First-principles data

| formula | case | functional | remark | result |
|---|---|---|---|---|
| indium gallium oxide (amorphous, 3 In per 1 Ga) | O atom (of those within 4 Å) whose 1s level changes most at an O vacancy (charge 0) | r2SCAN with a full core hole | such values missed their lab check; a learned potential made the glass; some sites may ionize in a larger cell; some sites aren't minima in HSE06; some sites include a lasting rearrangement of the glass | O K-edge XAS center-of-mass shift vs. the same atom with no defect (avg. of 28 sites) -0.05 eV; shift in the center of gravity of the O K-edge absorption spectrum relative to the same atom in the defect-free structure, lowest value among 28 sites -0.46 eV; shift in the center of gravity of the O K-edge absorption spectrum relative to the same atom in the defect-free structure, highest value among 28 sites 0.34 eV; variability (1 SD) of the shift in the intensity-weighted mean energy of the O K-edge absorption across 28 sites 0.16 eV; average shift in the center of gravity of the O K-edge absorption relative to the same atom without the defect (10 sites with 2 In and 1 Ga nearest neighbors) -0.05 eV; average shift in the center of gravity of the O K-edge absorption relative to the same atom without the defect (3 sites with 2 In and 2 Ga nearest neighbors) -0.08 eV |
| amorphous form of Ga2O3 | O atom (of those within 4 Å) whose 1s level changes most at an O vacancy (charge 0) | LAK with a full core hole on r2SCAN geometries | such values missed their lab check; a learned potential made the glass; some sites include a lasting rearrangement of the glass | O K-edge XAS center-of-mass shift vs. the same atom with no defect (avg. of 33 sites) -0.11 eV; shift in the center of gravity of the O K-edge absorption spectrum relative to the same atom in the defect-free structure, lowest value among 33 sites -0.59 eV; shift in the center of gravity of the O K-edge absorption spectrum relative to the same atom in the defect-free structure, highest value among 33 sites 0.28 eV; variability (1 SD) of the shift in the intensity-weighted mean energy of the O K-edge absorption across 33 sites 0.20 eV; mean O K-edge center-of-mass shift with respect to the defect-free structure at the same site, 28 sites bonded to 3 Ga -0.10 eV |
| amorphous In-Ga-Zn oxide (In:Ga:Zn = 2:1:1) | hydroxyl's O at interstitial H (charge +1) | LAK with a full core hole on r2SCAN geometries | such values missed their lab check; a learned potential made the glass; some sites aren't minima in HSE06; some sites include a lasting rearrangement of the glass | O K-edge XAS center-of-mass shift vs. the same atom with no defect (avg. of 33 sites) 0.99 eV; shift in the center of gravity of the O K-edge absorption spectrum relative to the same atom in the defect-free structure, lowest value among 33 sites 0.57 eV; shift in the center of gravity of the O K-edge absorption spectrum relative to the same atom in the defect-free structure, highest value among 33 sites 1.32 eV; variability (1 SD) of the shift in the intensity-weighted mean energy of the O K-edge absorption across 33 sites 0.19 eV; average shift in the center of gravity of the O K-edge absorption relative to the same atom without the defect (7 sites with 2 In and 1 Zn nearest neighbors) 1.07 eV; mean O K-edge center-of-mass shift with respect to the defect-free structure at the same site, 8 sites bonded to 3 In 0.92 eV |
| indium zinc oxide (amorphous, 1 In per 3 Zn) | O atom (of those within 4 Å) whose 1s level changes most at an O vacancy (charge 0) | LAK with a full core hole on r2SCAN geometries | such values missed their lab check; a learned potential made the glass; most sites may ionize in a larger cell; some sites aren't minima in HSE06; some sites include a lasting rearrangement of the glass | average shift in the center of gravity of the O K-edge absorption relative to the same atom without the defect (11 sites with 1 In and 3 Zn nearest neighbors) -0.01 eV; mean O K-edge center-of-mass shift with respect to the defect-free structure at the same site, 7 sites bonded to 4 Zn -0.06 eV |
| indium zinc oxide (amorphous, 1 In per 1 Zn) | hydroxyl's O at interstitial H (charge +1) | r2SCAN with a full core hole | such values missed their lab check; a learned potential made the glass; some sites aren't minima in HSE06; some sites include a lasting rearrangement of the glass | O K-edge XAS center-of-mass shift vs. the same atom with no defect (avg. of 28 sites) 1.03 eV; shift in the center of gravity of the O K-edge absorption spectrum relative to the same atom in the defect-free structure, lowest value among 28 sites 0.72 eV; shift in the center of gravity of the O K-edge absorption spectrum relative to the same atom in the defect-free structure, highest value among 28 sites 1.65 eV; variability (1 SD) of the shift in the intensity-weighted mean energy of the O K-edge absorption across 28 sites 0.24 eV; average shift in the center of gravity of the O K-edge absorption relative to the same atom without the defect (9 sites with 2 In and 1 Zn nearest neighbors) 1.02 eV; mean O K-edge center-of-mass shift with respect to the defect-free structure at the same site, 8 sites bonded to 3 In 1.17 eV |